amorphous InGaZnO4 cooled from the melt at 3 K/ps, Zn atom (bonded to 4 O; 2.68 Å from the defect) at an O vacancy (charge +2; the missing O was bonded to 2 Ga and 1 Zn; nearest metals Ga at 1.9 Å, Ga at 2.0 Å, Zn at 2.7 Å, Zn at 2.8 Å and Zn at 3.2 Å) | r²SCAN (remark: not checked against measurements; a learned potential made the glass; without the cell's charged background, about 0.2 eV higher per unit of positive charge; with the core hole its sign may differ) | Zn 1s binding energy shift without final-state effects, relative to the Zn average in the defect-free film -0.06 eV | initial-state Zn 1s core-level binding energy shift relative to the same atom in the defect-free structure 0.31 eV
amorphous In-Ga-Zn oxide (In:Ga:Zn = 1:1:2), Zn atom (bonded to 4 O; 2.48 Å from the defect) at interstitial H (charge -1; as a hydroxyl; nearest metals Zn at 2.5 Å, Zn at 2.6 Å, Ga at 2.9 Å, In at 3.4 Å and Ga at 3.5 Å) | r²SCAN (remark: not checked against measurements; a learned potential made the glass; metals trap two of the electrons, and in HSE06 such forms are almost never as stable as charge +1; without the cell's charged background, about 0.2 eV higher per unit of positive charge; with the core hole its sign may differ) | Zn 1s binding energy shift without final-state effects, relative to the Zn average in the defect-free film 0.69 eV | initial-state Zn 1s core-level binding energy shift relative to the same atom in the defect-free structure -0.18 eV
amorphous In-Ga-Zn-O (In:Ga:Zn = 1:3:6), Zn atom (bonded to 4 O; 2.96 Å from the defect) at an O vacancy (charge 0; the missing O was bonded to 1 In and 2 Zn; nearest metals Zn at 1.6 Å, Zn at 1.7 Å, In at 1.9 Å, Zn at 3.0 Å and Zn at 3.0 Å) | r²SCAN (remark: not checked against measurements; a learned potential made the glass; with the core hole its sign may differ) | Zn 1s binding energy shift without final-state effects, relative to the Zn average in the defect-free film -0.01 eV | initial-state Zn 1s core-level binding energy shift relative to the same atom in the defect-free structure 0.12 eV
amorphous In-Ga-Zn-O (In:Ga:Zn = 2:1:2), Zn atom (bonded to 4 O; 3.66 Å from the defect) at an O vacancy (charge 0; the missing O was bonded to 2 In and 2 Zn; nearest metals Zn at 1.6 Å, Zn at 1.7 Å, In at 1.9 Å, In at 2.6 Å and Ga at 3.4 Å) | r²SCAN (remark: not checked against measurements; a learned potential made the glass; with the core hole its sign may differ) | Zn 1s binding energy shift without final-state effects, relative to the Zn average in the defect-free film 0.29 eV | initial-state Zn 1s core-level binding energy shift relative to the same atom in the defect-free structure -0.05 eV
Ga-Zn-O in the amorphous phase (Ga:Zn at. ratio 1:2), Zn atom (bonded to 4 O; 3.83 Å from the defect) at an O vacancy holding one H (charge +1; as H on metal; the missing O was bonded to 4 Zn; nearest metals Zn at 1.8 Å, Zn at 2.0 Å, Zn at 2.5 Å, Zn at 3.0 Å and Ga at 3.0 Å) | r²SCAN (remark: not checked against measurements; a learned potential made the glass; without the cell's charged background, about 0.2 eV higher per unit of positive charge; with the core hole its sign may differ) | Zn 1s binding energy shift without final-state effects, relative to the Zn average in the defect-free film -0.56 eV | initial-state Zn 1s core-level binding energy shift relative to the same atom in the defect-free structure -0.25 eV
amorphous Ga-Zn oxide (Ga:Zn = 1:1), Zn atom (bonded to 4 O; to 5 O without the defect; 2.61 Å from the defect) at interstitial H (charge -1; as a hydroxyl; nearest metals Ga at 2.2 Å, Ga at 2.4 Å, Zn at 2.4 Å, Zn at 2.6 Å and Zn at 2.7 Å) | r²SCAN (remark: not checked against measurements; a learned potential made the glass; metals trap two of the electrons, and in HSE06 such forms are almost never as stable as charge +1; includes a lasting rearrangement of the glass; without the cell's charged background, about 0.2 eV higher per unit of positive charge; with the core hole its sign may differ) | Zn 1s binding energy shift without final-state effects, relative to the Zn average in the defect-free film 0.15 eV | initial-state Zn 1s core-level binding energy shift relative to the same atom in the defect-free structure -0.07 eV
amorphous In-Ga-Zn oxide (In:Ga:Zn = 3:1:2), Zn atom (bonded to 4 O; 2.93 Å from the defect) at an O vacancy (charge 0; the missing O was bonded to 2 In, 1 Ga and 1 Zn; nearest metals In at 1.5 Å, In at 1.7 Å, Ga at 2.3 Å, Zn at 2.9 Å and Ga at 3.4 Å) | r²SCAN (remark: not checked against measurements; a learned potential made the glass; includes a lasting rearrangement of the glass; with the core hole its sign may differ) | Zn 1s binding energy shift without final-state effects, relative to the Zn average in the defect-free film 0.10 eV | initial-state Zn 1s core-level binding energy shift relative to the same atom in the defect-free structure 0.03 eV
Ga-Zn-O in the amorphous phase (Ga:Zn at. ratio 1:5), Zn atom (bonded to 3 O; to 4 O without the defect; 2.54 Å from the defect) at an O vacancy (charge +2; the missing O was bonded to 4 Zn; nearest metals Zn at 2.4 Å, Zn at 2.5 Å, Zn at 2.5 Å, Zn at 2.7 Å and Zn at 3.6 Å) | r²SCAN (remark: not checked against measurements; a learned potential made the glass; without the cell's charged background, about 0.2 eV higher per unit of positive charge; with the core hole its sign may differ) | Zn 1s binding energy shift without final-state effects, relative to the Zn average in the defect-free film 1.45 eV | initial-state Zn 1s core-level binding energy shift relative to the same atom in the defect-free structure 1.18 eV
In-Zn-O in the amorphous phase (In:Zn at. ratio 1:3), Zn atom (bonded to 4 O; 2.72 Å from the defect) at an O vacancy (charge 0; the missing O was bonded to 2 In and 2 Zn; nearest metals Zn at 1.6 Å, In at 2.0 Å, Zn at 2.2 Å, In at 2.6 Å and Zn at 2.7 Å) | r²SCAN (remark: not checked against measurements; a learned potential made the glass; it may ionize in a larger cell; with the core hole its sign may differ) | Zn 1s binding energy shift without final-state effects, relative to the Zn average in the defect-free film 0.24 eV | initial-state Zn 1s core-level binding energy shift relative to the same atom in the defect-free structure 0.19 eV
amorphous In-Ga-Zn-O (In:Ga:Zn = 1:2:1), Zn atom (bonded to 4 O; 2.45 Å from the defect) at interstitial H (charge -1; as a hydroxyl; nearest metals Zn at 2.4 Å, Ga at 2.5 Å, Zn at 2.6 Å, Ga at 2.7 Å and Zn at 2.7 Å) | r²SCAN (remark: not checked against measurements; a learned potential made the glass; it may ionize in a larger cell; metals trap two of the electrons, and in HSE06 such forms are almost never as stable as charge +1; without the cell's charged background, about 0.2 eV higher per unit of positive charge; with the core hole its sign may differ) | Zn 1s binding energy shift without final-state effects, relative to the Zn average in the defect-free film -0.13 eV | initial-state Zn 1s core-level binding energy shift relative to the same atom in the defect-free structure -0.06 eV
amorphous In-Ga-Zn-O (In:Ga:Zn = 1:3:2), Zn atom (neighbours O at 1.91, 1.92 and 2.02 Å; H at 1.87 Å; nearest metal Ga at 2.96 Å; 1.87 Å from the defect) at interstitial H (charge -1; as H on metal; nearest metals Zn at 1.9 Å, In at 1.9 Å, Ga at 2.6 Å, In at 2.8 Å and Zn at 2.8 Å) | r²SCAN (remark: not checked against measurements; a learned potential made the glass; usually not the lowest form at this charge; includes a lasting rearrangement of the glass; without the cell's charged background, about 0.2 eV higher per unit of positive charge; with the core hole its sign may differ) | Zn 1s binding energy shift without final-state effects, relative to the Zn average in the defect-free film 0.43 eV | initial-state Zn 1s core-level binding energy shift relative to the same atom in the defect-free structure 0.84 eV
amorphous In-Ga-Zn-O (In:Ga:Zn = 5:1:6), Zn atom (bonded to 5 O; to 4 O without the defect; 2.76 Å from the defect) at interstitial H (charge -1; as a hydroxyl; nearest metals Zn at 2.3 Å, Zn at 2.4 Å, Zn at 2.8 Å, Zn at 2.8 Å and In at 2.8 Å) | r²SCAN (remark: not checked against measurements; a learned potential made the glass; it may ionize in a larger cell; metals trap two of the electrons, and in HSE06 such forms are almost never as stable as charge +1; includes a lasting rearrangement of the glass; without the cell's charged background, about 0.2 eV higher per unit of positive charge; with the core hole its sign may differ) | Zn 1s binding energy shift without final-state effects, relative to the Zn average in the defect-free film 0.09 eV | initial-state Zn 1s core-level binding energy shift relative to the same atom in the defect-free structure -0.20 eV
amorphous In-Ga-Zn oxide (In:Ga:Zn = 2:2:1), Zn atom (bonded to 5 O; 2.30 Å from the defect) at interstitial H (charge -1; as a hydroxyl; nearest metals Zn at 2.3 Å, Zn at 2.4 Å, Ga at 2.7 Å, Zn at 2.7 Å and Ga at 2.7 Å) | r²SCAN (remark: not checked against measurements; a learned potential made the glass; the structure isn't a minimum in HSE06; metals trap two of the electrons, and in HSE06 such forms are almost never as stable as charge +1; without the cell's charged background, about 0.2 eV higher per unit of positive charge; with the core hole its sign may differ) | Zn 1s binding energy shift without final-state effects, relative to the Zn average in the defect-free film -0.01 eV | initial-state Zn 1s core-level binding energy shift relative to the same atom in the defect-free structure 0.07 eV
amorphous In-Zn oxide (In:Zn = 1:5), Zn atom (bonded to 5 O; 3.58 Å from the defect) at an O vacancy (charge 0; the missing O was bonded to 3 In and 2 Zn; nearest metals In at 1.5 Å, Zn at 2.2 Å, Zn at 2.3 Å, In at 2.6 Å and In at 2.6 Å) | r²SCAN (remark: not checked against measurements; a learned potential made the glass; with the core hole its sign may differ) | Zn 1s binding energy shift without final-state effects, relative to the Zn average in the defect-free film 0.01 eV | initial-state Zn 1s core-level binding energy shift relative to the same atom in the defect-free structure 0.23 eV
amorphous In-Zn oxide (In:Zn = 2:1), Zn atom (bonded to 5 O; 3.92 Å from the defect) at an O vacancy (charge +2; the missing O was bonded to 1 In and 3 Zn; nearest metals Zn at 2.0 Å, Zn at 2.0 Å, Zn at 2.3 Å, In at 2.7 Å and In at 3.3 Å) | r²SCAN (remark: not checked against measurements; a learned potential made the glass; without the cell's charged background, about 0.2 eV higher per unit of positive charge; with the core hole its sign may differ) | Zn 1s binding energy shift without final-state effects, relative to the Zn average in the defect-free film -0.47 eV | initial-state Zn 1s core-level binding energy shift relative to the same atom in the defect-free structure 0.14 eV
amorphous In-Ga-Zn-O (In:Ga:Zn = 2:1:1), Zn atom (bonded to 4 O; 2.98 Å from the defect) at an O vacancy holding one H (charge +1; as H on metal; the missing O was bonded to 2 In and 1 Ga; nearest metals In at 2.1 Å, In at 2.4 Å, Zn at 2.6 Å, Ga at 2.7 Å and Zn at 3.1 Å) | r²SCAN (remark: not checked against measurements; a learned potential made the glass; without the cell's charged background, about 0.2 eV higher per unit of positive charge; with the core hole its sign may differ) | Zn 1s binding energy shift without final-state effects, relative to the Zn average in the defect-free film -0.46 eV | initial-state Zn 1s core-level binding energy shift relative to the same atom in the defect-free structure -0.13 eV